- AgF$_{6}$PbRb (space group #149), in the unit cell of CsAgPbF$_{6}$: DD-r2SCANH+SOC calculated band gap 6.55 eV
- ordered ZrS$_{1.5}$Te$_{0.5}$ (space group #156): DFT-LDA density of states within about 0.2 eV of the Fermi energy 0.251 states/eV per atom